compound & space group & case & method & remark & result & experimental value \\
\hline
ordered In₀.₄Al₀.₆P₀.₂As₀.₈ & Imm2 & +2% isotropic strain within the (001) plane & GW (G₀W₀@HSE06) & - & calculated electronic band gap 1.97 eV & - \\
SnGa₂PtO₆ & R3 & - & DFT (r2SCAN) & - & volume 11.2 Å³/atom & - \\
Co3PtPd3Al & C2/c & - & BEEF-vdW & doubtful: it includes the strain energy of another functional's geometry & formation enthalpy -0.11 eV atom⁻¹ & - \\
PtZr₂HfSe₈ & P2/m & - & r2SCAN+D3(BJ) & doubtful & effective mass of electrons 0.54 mₑ & - \\
SrSiOSe2 & P212121 & - & hybrid DFT (HSE06) & - & calculated direct band gap 4.353 eV; hole conductivity effective mass (directional harmonic mean) 0.889 mₑ & - \\
Al₂PtCo₃Ir₂ & Pmmm & - & DFT-PBEsol & - & density of states N(E) averaged over approximately EF ± 0.2 eV 1.188 states/eV per atom; spin polarization ratio near the Fermi energy -28.05 %; maximum spin magnetic moment on a single atom 1.537 μ_B & - \\
Ag2VPO6 & C2/m & +2% biaxial strain in the (100) plane, other dimensions held & HLE17 & - & hole conductivity effective mass (directional harmonic mean) 3.991 mₑ & - \\
GeSb₂S₂Te₂ & Imm2 & - & DFT-PBEsol & - & formation enthalpy -0.09 eV atom⁻¹ & - \\
VO & P-62m & - & DFT (r2SCAN) & doubtful: the run may have ended in a false, metastable or unconverged electronic or spin state & net spin moment 0.51 μB/atom & - \\
RhCo4 & I4/m & - & PET-OMat-S (machine-learned potential) & without LO-TO splitting & highest optical phonon frequency at Γ 226 cm⁻¹ & - \\
Cu₆Ir & R3̄m & - & DFT (r2SCAN) & - & density of states N(E) averaged over approximately EF ± 0.2 eV 0.380 states/eV per atom & - \\
Al₄Ga₂P₅As & Cm & +2% isotropic strain within the (001) plane & DFT (r2SCAN) & - & hole conductivity effective mass (directional harmonic mean) 0.318 mₑ; energy relative to the unstrained structure 8.011 meV atom⁻¹; avg. in-plane stress (+ = tension) 3.077 GPa & - \\
CrPdTe₄ & P2/m & - & HLE17 & - & net spin moment 0.46 μB/atom & - \\
Ag₃PdSr₄ & R3̄m & - & DFT (r2SCAN) & - & bulk modulus K 35 GPa & - \\
Zn₆Au₂PdTa₃ & Cmmm & - & PET-OMat-S (machine-learned potential) & without LO-TO splitting & highest optical phonon frequency at Γ 194 cm⁻¹ & - \\
Cu₂LaNaI₆ & R3̄ & - & hybrid DFT (HSE06) & doubtful & hole conductivity effective mass (directional harmonic mean) 0.860 mₑ & - \\
MoWN4 & P-6m2 & +3% biaxial strain in the (11-20) plane & DFT-PBEsol & - & volume 9.8 Å³/atom & - \\
MoCuO₄-III & P1̄ & +2% isotropic strain within the (001) plane & vdW-DF-cx+U & - & maximum spin magnetic moment on a single atom 0.712 μ_B & - \\
CuMo₃ & Pm3̄n & - & EAM (force field) & - & volume 15.5 Å³/atom & - \\
β-SiC & - & - & WC & - & formation enthalpy -0.26 eV atom⁻¹ & formation enthalpy -65.3 kJ/mol, or -0.338 eV/atom (β, cubic, 298 K) \\
Ga₂Fe₅Si & I4/mmm & -0.75% isotropic strain within the (001) plane & DFT-PBEsol & - & net spin moment 0.30 μB/atom & - \\
NbMo2CrN2 & P4mm & +3% biaxial strain in the (001) plane, other dimensions held & r2SCAN-L & - & density of states N(E) averaged over approximately EF ± 0.2 eV 0.461 states/eV per atom; spin polarization ratio near the Fermi energy 14.32 %; maximum spin magnetic moment on a single atom 2.509 μ_B & - \\
ZrS₃ & Cmcm & at a pressure of 4.5 GPa & HSE06+D3 & - & calculated direct band gap 1.606 eV & ZrS3 (ZrSe3 type, P21/m) at ambient pressure: smallest direct gap 2.57 eV (single crystal, E perpendicular to b, optical absorption) \\
In₄Mn₂Sc & I4/mmm & - & HISS & - & density of states N(E) averaged over approximately EF ± 0.2 eV 0.363 states/eV per atom; spin polarization ratio near the Fermi energy -6.65 %; maximum spin magnetic moment on a single atom 4.464 μ_B & - \\